{"formula": "Hf₂SnO", "sg": "Fdd2, orthorhombic", "case": "at 6 GPa", "xc": "DFT-PBEsol", "density of states N(E) averaged over approximately E_F ± 0.2 eV [states/eV per atom]": 0.271}
{"formula": "ScB₃N₄", "sg": "Imm2, orthorhombic", "xc": "r²SCAN+D3(BJ)", "density of states N(E) averaged over approximately E_F ± 0.2 eV [states/eV per atom]": 0.164}